Calculated properties

## gaseous CrO, name: chromium monoxide
ωB97X-D3(BJ) results
zero-point energy: 0.056 eV
harmonic wavenumber: 905 cm-1

## H-terminated Si(110), reaction SnCl4(g) + H* → SnCl3* + HCl(g) (exchange with a surface group; the two bonds swap partners) at a surface Si atom, 1.25 nm² cell
transition-state theory on RPBE//r2SCAN+rVV10 results
remark: not checked against measurements
log10 of the rate of crossing the barrier in s⁻¹ (from the gas at 1 Torr, per free site, 400 °C): -16.1
log10 of the rate of crossing the barrier in s⁻¹ (from the gas at 1 Torr, per free site, 600 °C): -11.8
log10 of the rate of crossing the barrier in s⁻¹ (from the gas at 1 Torr, per free site, 800 °C): -9.1
log10 of the rate of crossing the barrier in s⁻¹ (from the gas at 1 Torr, per free site, 1000 °C): -7.2

## the reaction CH3NCH(O)O* → CH3N* + HCOO* on Cu(111)
rev-vdW-DF2 results
N-C distance in the transition state (breaking bond): 1.92 Å
magnitude of the transition state's imaginary frequency (rigid slab): 430 cm-1
net Bader charge on the adsorbate in the transition state: -1.40 e
zero-point correction to the forward barrier: -0.05 eV

## reaction Ru(acac)* → Ru(CH3C(O)CHC(CH2)O)* + H* on Ru(10-15), acac: acetylacetonate
harmonic transition-state theory on rev-vdW-DF2 results
remark: this method missed its lab check on barriers
log10 of the forward rate constant in s⁻¹ (200 °C): 10.1
log10 of the forward rate constant in s⁻¹ (300 °C): 10.5
log10 of the forward rate constant in s⁻¹ (400 °C): 10.7
log10 of the backward rate constant in s⁻¹ (300 °C, per site at unit coverages): 3.9

## gas-phase reaction MoO2(acac)2 + NH3 → MoO2(NH2)(acac) + Hacac, acac: acetylacetonato
ωB97M(2)//PBE0-D3(BJ) results
remark: not checked against measurements
reaction enthalpy at 298 K: 76.5 kJ/mol

## EtCOOH adsorbed on amorphous Si2N2O with 1.7 NH2, 3.4 OH and 3.4 NH per nm², coverage 0.85 per nm², intact
r2SCAN+rVV10 results
remark: not checked against measurements; one small patch, and a learned potential made the glass; the surface is metastable, as it has a lower form
adsorption energy (negative if bound): -0.99 eV

## BC surface species on a Mo3Si(110) slab with silicon termination
optB88-vdW//rev-vdW-DF2 results
remark: the same calculation in rev-vdW-DF2 missed its lab check
formation energy (against BH3(g), CH4(g) and H2(g)): 0.86 eV

## amorphous InGaZnO4 with 6.9 OH per nm², surface In atom (bonded to 4 O, and to 2 F of the adsorbate; 1.3 Å below the adsorbate-free surface's top heavy atom) beside reacted MoF6 (turned into F6MoO (with O from the slab, on In and Zn)), coverage 0.86 per nm²
HSE06 ΔSCF on r2SCAN+rVV10 geometries results
remark: its lab check passed, but had no case like this; one small patch, and a learned potential made the glass; the surface is metastable, as it has a lower form; its calibration, in a metal, may not carry over; other products may be lower
core-level In 3d5/2 binding energy (from the vacuum level of the adsorbate-free surface, calibrated to one measured line): 450.00 eV